| Compound | System | Theory | Remark | Result |
|---|---|---|---|---|
| substitutional Ni at the Co site 0.7 Å below the Si-terminated CoSi$_{2}$(111) surface | - | r2SCAN+rVV10 on rescaled rev-vdW-DF2 geometries | the same calculation in rev-vdW-DF2 missed its lab check on pure metals; the thin clean slab is slightly more stable with its upper planes slid | substitution energy (Ni taken from ferromagnetic solid Ni, Co returned to ferromagnetic solid Co) -0.34 eV; ΔE$_{seg}$ (this site minus the equivalent site at 3.8 Å depth) -0.13 eV |
| Al in place of one Si atom 3.1 Å below the Si-terminated C54-TiSi2(111) surface | axes a < b < c | rev-vdW-DF2 | this method missed its lab check on pure metals; the clean surface is partly reconstructed | E$_{sub}$ (Al replacing Si, solid Al and Si as references) 0.22 eV; ΔE$_{seg}$ (this site minus the equivalent site at 4.4 Å depth) -0.09 eV |
| substitutional B at the Mo site 1.7 Å below the Si-terminated (10-11) surface of hexagonal MoSi$_{2}$ | B moves off-site on relaxation | r2SCAN+rVV10 on rescaled rev-vdW-DF2 geometries | the same calculation in rev-vdW-DF2 missed its lab check on pure metals | ΔE for host + BH$_{3}$(g) → host with B in place of one Mo + 3/2 H$_{2}$(g) + Mo(s) 1.70 eV |
| Ni substituting for one Al atom at a depth of 4.1 Å in Al/Co-terminated CoAl(110) | - | rev-vdW-DF2 | this method missed its lab check on pure metals | formation energy of substitutional Ni with respect to elemental solid Al and ferromagnetic bulk Ni 1.78 eV |